Computed values

compound, case, theory, remark, result
bilayer of WSSe (S-W-Se from the bottom) on MoSSe (Se-Mo-S from the bottom) sliding from AbA BaB to AbA CbC stacking, "stacking order: bottom → top, anions: uppercase, in-plane lattices: strained to match", optB86b-vdW, not checked against measurements, "unit cell length a 3.229 Å; change in the electrostatic potential jump, upper minus lower vacuum 3.7 mV; switchable 2D polarisation (half the magnitude of the change in vertical dipole per unit area) 0.017 pC/m"
water-induced Si–H scission in SiF3-H under aqueous conditions, "microsolvated by 3 additional waters, in pure water, associative channel, not the lowest located", ωB97M-V/SMD//B3LYP-D4, "this method missed its lab check; rough, as a constrained structure stands in for a saddle", activation free energy at 25 °C (largest rise from the reactants or any earlier minimum) 67.6 kJ mol⁻¹
Mo((CH3)3CN)2(CH3NCH2)(N(CH3)2) adsorbed on Mo(110), -, rev-vdW-DF2, -, "shortest bond between an Mo atom of the adsorbate and an Mo atom of the surface 2.65 Å; nearest surface Mo distance from adsorbate C 2.33 Å; nearest surface Mo distance from adsorbate H 2.17 Å; nearest surface Mo distance from adsorbate N 1.97 Å; r_max(Mo–N), adsorbate-internal bonds 2.45 Å; r_max(C–N), adsorbate-internal bonds 1.48 Å"
gaseous TiF4(NH3), -, PBE0-D3(BJ), -, "total dipole moment 5.28 D; highest occupied molecular orbital eigenvalue, ε_HOMO -10.16 eV; calculated HOMO–LUMO gap 7.89 eV; E_ZPE 126.5 kJ mol⁻¹; standard entropy S° at 298 K 371 J/(mol K); harmonic vibrational frequency of the most intense IR band 768 cm-1"
reaction Ni(tmeda)Cl2(g) + 5/2 AlH(CH3)2(g) → NiAl(s) + 5/6 Al(CH3)3(g) + 2/3 AlCl3(g) + tmeda(g) + 5/2 CH4(g), tmeda: tetramethylethylenediamine, rev-vdW-DF2, "this method missed its lab check, putting depositions too far uphill", ZPE-uncorrected reaction energy (electronic energies only) -5.47 eV; Gibbs free energy of reaction at 200 °C and 1 bar partial pressure of each gas -5.97 eV; Gibbs free energy of reaction at 300 °C and 1 bar partial pressure of each gas -6.10 eV; Gibbs free energy of reaction at 400 °C and 1 bar partial pressure of each gas -6.23 eV
amorphous InGaZnO4, "O atom (bonded to 2 In and 1 Ga; to 2 In and 2 Ga without the defect; 3.72 Å from the defect) at interstitial H (charge +1; as a hydroxyl; nearest metals Ga at 2.3 Å, In at 2.6 Å, Ga at 2.6 Å, Zn at 2.7 Å and Ga at 2.9 Å)", r2SCAN meta-GGA, such values missed their lab check; a learned potential made the glass, ¹⁷O QCC (C_Q) 3.49 MHz; electric-field-gradient (EFG) asymmetry η 0.49
amorphous SiO2 with 4.1 OH/nm², "reaction [C4H9O3P]H* + RuCp2 → [C4H9O3P]Ru(C5H5)* + CpH (RuCp2 = bis(cyclopentadienyl)ruthenium) at a full inhibitor layer of butylphosphonic acid (bound by BuPO3H2 + OH* → PC4H10O3* + H2O; 3.4 per nm²), slab cell with a surface area of 1.45 nm²", ωB97M-V//r²SCAN+rVV10, not checked against measurements; one patch of a glass that a learned potential made; the slab has a lower form, "transition-state level, with the zero of energy at the separated reactants 1.81 eV; ΔE‡ (from the adsorbed state) 2.73 eV; reaction energy from the separated reactants to the adsorbed products 0.52 eV; reaction energy between isolated reactants and isolated products 1.54 eV"
the gas-phase reaction HfFCl3 → HfFCl2 + Cl, -, a collision-limit estimate on ωB97M-V//PBE0-D3(BJ), not checked against measurements, upper-limit estimate of log10(k∞ / s⁻¹) at T = 200 °C -38.7; upper-limit estimate of log10(k∞ / s⁻¹) at T = 300 °C -29.0; upper-limit estimate of log10(k∞ / s⁻¹) at T = 400 °C -22.1